MoW3Ta3LaS14 (P-6), (0001) slab; HSE06, as a correction to r²SCAN+rVV10; ionisation energy by HSE06 at the most stable face 3.40 eV; electron affinity by HSE06 1.86 eV
CoN (P4_2/mnm); DFT-r2SCAN; energy of formation 0.2 eV/atom
Al2HgS4 (I-42m); r²SCAN+rVV10; energy of formation -1.0 eV/atom
brannerite-type Ti2CeO6; DFT-HSE06; calculated band gap 3.8 eV; vs measured: band gap 2.7 eV
Cd3Zr2 (R-3m); DFT-PBEsol; density 8.28 g/cm³; energy above competing phases 109 meV/atom; states at Fermi level 0.56 per eV per atom
Fe8Sr11BaO24 (C2/m); r²SCAN+U; bulk modulus 120 GPa
LiAsO3 (C2/c); HSEsol; energy of formation -1.7 eV/atom
Ni3SmGe3 (I4/mmm); DFT-r2SCAN; shear modulus 54 GPa; Young's modulus 143 GPa
AlAs; DFT-HSE06; calculated band gap 2.1 eV; vs measured: band gap 2.13 eV (indirect)
Bi2Se3 (P6_3mc); r²SCAN+rVV10; barrier to sliding 1.83 meV/Å²; barrier to sliding, at the harder gap if there are two 1.83 meV/Å²
Hf11Ge2N10 (R-3m); DFT-r2SCAN; volume 13 Å³/atom
Na12Nb4O17 (P1); derived from HSE06, and from the study of self-trapping (r²SCAN, with the carrier's self-interaction removed), with any spin-orbit correction; calculated band gap, with any spin-orbit shift, less the depth of the self-trapped hole's level 1.63 eV
CdBe4Te5 (Pmn21); DFT-r2SCAN; net moment 0.0 μB/atom
Nb3LaO9 (C2/m), (201) slab; DFT-PBEsol; surface energy 0.6 J/m2
La2Cs2S3 (R-3m); rev-vdW-DF2; energy of formation -1.8 eV/atom
Al2Cu2NbTa (Amm2), (101) slab; DFT-r2SCAN; surface energy 2.4 J/m2